Computed values

formula, space group, case, theory, result
tetragonal TiNb2Pt, "P42/mmc, #131", -, PBEsol, lowest ω_opt(Γ) (< 0 if imaginary) 89.78 cm-1; phonon-limited in-plane resistivity ρab at 300 K 50.07 μΩ-cm; ρph(300 K) along c 27.35 μΩ-cm; e-ph coupling constant 0.391; electronic mean free path ℓ at 300 K 4.279 nm
omega-Nb, P6/mmm, -, PET-OMat-S (machine-learned potential), lowest ω_opt(Γ) (< 0 if imaginary) -169.4 cm-1
PtSe, R3m, "+3% biaxial strain in the (0001) plane, other dimensions held", PBEsol, lowest ω_opt(Γ) (< 0 if imaginary) 70.96 cm-1
tetragonal Ti5Ru, "P4/mmm, #123", -, PBEsol, lowest ω_opt(Γ) (< 0 if imaginary) 107.9 cm-1